{"compound": "rhombohedral K3Cu(CN)4", "space_group": "#161", "method": "a fit to the RPA's screening (on r2SCAN's bands)", "inverse range of the screening [Å⁻¹]": 1.31}
{"compound": "tetragonal SrNdAlO4", "space_group": "#107", "method": "a fit to the RPA's screening (on r2SCAN's bands)", "inverse range of the screening [Å⁻¹]": 1.45}
{"compound": "defect chalcopyrite ZnGa2Se4", "method": "a fit to the RPA's screening (on r2SCAN's bands)", "inverse range of the screening [Å⁻¹]": 1.22}
{"compound": "orthorhombic Nd3GaO6", "space_group": "#36", "method": "a fit to the RPA's screening (on r2SCAN's bands)", "inverse range of the screening [Å⁻¹]": 1.36}
{"compound": "orthorhombic ZnAl2GeN4", "space_group": "#31", "method": "a fit to the RPA's screening (on r2SCAN's bands)", "inverse range of the screening [Å⁻¹]": 1.40}
{"compound": "orthorhombic Mg7SiN6", "space_group": "#72", "method": "a fit to the RPA's screening (on r2SCAN's bands)", "inverse range of the screening [Å⁻¹]": 1.32}
{"compound": "monoclinic ScO2", "space_group": "#12", "method": "a fit to the RPA's screening (on r2SCAN's bands)", "inverse range of the screening [Å⁻¹]": 1.50}
{"compound": "CuPt-ordered Ga0.5Al0.5As", "space_group": "#160", "method": "a fit to the RPA's screening (on r2SCAN's bands)", "inverse range of the screening [Å⁻¹]": 1.19}
{"compound": "tetragonal CuCd2GaTe4", "space_group": "#82", "method": "a fit to the RPA's screening (on r2SCAN's bands)", "inverse range of the screening [Å⁻¹]": 1.15}
{"compound": "Ag2BeSnS4", "space_group": "I-4", "method": "a fit to the RPA's screening (on r2SCAN's bands)", "inverse range of the screening [Å⁻¹]": 1.26}
{"compound": "orthorhombic CaRh2O4", "space_group": "#62", "method": "a fit to the RPA's screening (on r2SCAN's bands)", "inverse range of the screening [Å⁻¹]": 1.48}
{"compound": "RbMoSbO6", "space_group": "Imma", "method": "a fit to the RPA's screening (on r2SCAN's bands)", "inverse range of the screening [Å⁻¹]": 1.29}
{"compound": "MgHfN2", "space_group": "I41/amd", "method": "a fit to the RPA's screening (on r2SCAN's bands)", "inverse range of the screening [Å⁻¹]": 1.45}
{"compound": "MgHgTe2", "space_group": "I-42d", "method": "a fit to the RPA's screening (on r2SCAN's bands)", "inverse range of the screening [Å⁻¹]": 1.09}
{"compound": "rhombohedral Li2Ga7", "space_group": "#160", "method": "a fit to the RPA's screening (on r2SCAN's bands)", "inverse range of the screening [Å⁻¹]": 1.16}
{"compound": "tetragonal Li2SrSiSe4", "space_group": "#121", "method": "a fit to the RPA's screening (on r2SCAN's bands)", "inverse range of the screening [Å⁻¹]": 1.19}
{"compound": "hexagonal BaCa2Y6O12", "space_group": "#174", "method": "a fit to the RPA's screening (on r2SCAN's bands)", "inverse range of the screening [Å⁻¹]": 1.41}
{"compound": "pyrochlore Y2Hf2O7", "space_group": "Fd-3m", "method": "a fit to the RPA's screening (on r2SCAN's bands)", "inverse range of the screening [Å⁻¹]": 1.44}
{"compound": "orthorhombic ordered ZnTe0.8Se0.2", "space_group": "#44", "method": "a fit to the RPA's screening (on r2SCAN's bands)", "inverse range of the screening [Å⁻¹]": 1.18}
{"compound": "tetragonal Ag2CdGeTe4", "space_group": "#82", "method": "a fit to the RPA's screening (on r2SCAN's bands)", "inverse range of the screening [Å⁻¹]": 1.13}
{"compound": "Tl3NbS4", "space_group": "I-43m", "method": "a fit to the RPA's screening (on r2SCAN's bands)", "inverse range of the screening [Å⁻¹]": 1.19}
{"compound": "orthorhombic SiS", "space_group": "#63", "method": "a fit to the RPA's screening (on r2SCAN's bands)", "inverse range of the screening [Å⁻¹]": 1.18}
{"compound": "trigonal HoAl3Cl12", "space_group": "#151", "method": "a fit to the RPA's screening (on r2SCAN's bands)", "inverse range of the screening [Å⁻¹]": 1.21}
{"compound": "Y2ScN3", "space_group": "P-3m1", "method": "a fit to the RPA's screening (on r2SCAN's bands)", "inverse range of the screening [Å⁻¹]": 1.42}
{"compound": "wurtsalt ZnZrN2", "method": "a fit to the RPA's screening (on r2SCAN's bands)", "inverse range of the screening [Å⁻¹]": 1.43}
{"compound": "trigonal LiTaTeO6", "space_group": "#163", "method": "a fit to the RPA's screening (on r2SCAN's bands)", "inverse range of the screening [Å⁻¹]": 1.42}
{"compound": "α-As2Te3", "method": "a fit to the RPA's screening (on r2SCAN's bands)", "inverse range of the screening [Å⁻¹]": 1.18}
{"compound": "MgGaAlTe4", "space_group": "I-4", "method": "a fit to the RPA's screening (on r2SCAN's bands)", "inverse range of the screening [Å⁻¹]": 1.12}
{"compound": "orthorhombic Ra2Sc2O5", "space_group": "#55", "method": "a fit to the RPA's screening (on r2SCAN's bands)", "inverse range of the screening [Å⁻¹]": 1.39}
{"compound": "orthorhombic LiSi2N3", "space_group": "#36", "method": "a fit to the RPA's screening (on r2SCAN's bands)", "inverse range of the screening [Å⁻¹]": 1.43}
{"compound": "trigonal BaTiTeO6", "space_group": "#149", "method": "a fit to the RPA's screening (on r2SCAN's bands)", "inverse range of the screening [Å⁻¹]": 1.36}
{"compound": "wurtzite-stannite Cu2ZnGeS4", "space_group": "#31", "method": "a fit to the RPA's screening (on r2SCAN's bands)", "inverse range of the screening [Å⁻¹]": 1.29}